[DFT-r2SCAN] Rh6BiAs4 [P-6m2]: density = 10.79 g/cm³, energy above competing phases = 85 meV/atom, cohesive energy = 4.63 eV/atom, states at Fermi level = 0.53 per eV per atom
[r2SCAN+rVV10] BaCuPdSb2 [I-4m2, #119]: theoretical band gap = 0.00 eV
[r2SCAN+rVV10, from the Fermi surface] Th3C5 [C2]: mean plasma frequency = 4.38 eV
[DFT-r2SCAN] Cd2PdSr6 [P-62m, #189]: density = 4.15 g/cm³, energy above competing phases = 35 meV/atom, cohesive energy = 2.18 eV/atom, states at Fermi level = 0.81 per eV per atom
[r2SCAN with the coupling to phonons] Tc2TiZr2 [I4/mmm, #139]: Sommerfeld coefficient γ in r2SCAN = 38.77 mJ/(mol K²)
[r2SCAN+rVV10] AcLa4 [R-3m, #166]: density = 6.89 g/cm³, cohesive energy = 4.14 eV/atom
[DFT-r2SCAN] CaH2LaSi2 [Amm2, #38]: phonon-limited resistivity at 300 K along the best direction in r2SCAN = 23.24 μΩ cm, ratio of the highest to the lowest resistivity by direction in r2SCAN = 3.39, phonon-limited resistivity at 77 K by Ziman's formula in r2SCAN = 5.39 μΩ cm, rise of the phonon-limited resistivity with temperature at 300 K in r2SCAN = 0.404 % per K, Drude lifetime of the electrons at 300 K in r2SCAN = 10.7 fs, plasma energy in r2SCAN = 3.30 eV
[DFT-r2SCAN] Be2Li2SiTe5 [Imm2, #44]: net magnetic moment = 0.00 μB per atom